Computed values

## Rh2AgCu3 (P4/mmm)
SevenNet-l3i5 (machine-learned potential) results
remark: doubtful: it relaxed to a cell whose proportions differ from the given one's by over 8%
C44: 89.02 GPa
isotropic Poisson ratio (VRH): 0.376
polycrystalline longitudinal elastic wave velocity v_l: 4.655 km/s
polycrystalline transverse sound velocity: 2.072 km/s
Debye temperature Θ_D from the average sound velocity: 290.6 K

## CdGa2SiAs4 (I-42m)
PBE0-1/3 results
calculated band gap E_g: 2.37 eV